Q: What does HLE17 give for ZrTeClI (R3m)?
A: The hole mass (harmonic mean over directions) is 1.076 m_e.